Computed values

With r2SCAN, we obtain for GeO₂ doped to 10^15.1 cm⁻³ with gallium and grown at 950 °C in 10^0 bar of hydrogen with the anion chemical potential a fraction 0.9 of the way from the anion-poor to the anion-rich limit (remark: hydrogen from H2 or its compound with the anion, whichever gives it the lower chemical potential) an E_F at 300 K of 0.270 eV, an acceptor depth of 0.112 eV, a log10(compensating charge concentration [cm^-3]) of 13.18 and a supersaturation expressed as a chemical potential difference of -2.04 eV.